- AuPd6La (space group P4/mmm): r²SCAN volume-normalized absorption cross section of a small nanosphere in water (400–700 nm) 14 μm²/μm³, volume-normalized absorption cross section of a small nanosphere in water (700–1350 nm) 5.9 μm²/μm³
- Ir3Pu5 (space group I4/mcm): r²SCAN volume-normalized absorption cross section of a small nanosphere in water (400–700 nm) 12 μm²/μm³, volume-normalized absorption cross section of a small nanosphere in water (700–1350 nm) 3.6 μm²/μm³
- CaPdZn (space group P-62m): r²SCAN volume-normalized absorption cross section of a small nanosphere in water (400–700 nm) 31 μm²/μm³, volume-normalized absorption cross section of a small nanosphere in water (700–1350 nm) 3.8 μm²/μm³
- HoHg (space group Pm-3m): r²SCAN volume-normalized absorption cross section of a small nanosphere in water (400–700 nm) 16 μm²/μm³, volume-normalized absorption cross section of a small nanosphere in water (700–1350 nm) 7.5 μm²/μm³